First-principles data

HSE predicts that substitutional silicon on the hafnium site paired with substitutional lanthanum on the hafnium site in o-HfO₂ [Pca2₁, orthorhombic] (charge state 0, total spin 1/2, approximate point group C1) (remark: a lower, rearranged state exists; the electron may be partly the host's own) has a N↑ − N↓ summed over all Hf atoms of -0.02 electrons, a N↑ − N↓ summed over all La atoms of 0.01 electrons, a N↑ − N↓ summed over all O atoms of 1.01 electrons and a N↑ − N↓ summed over all Si atoms of 0.00 electrons.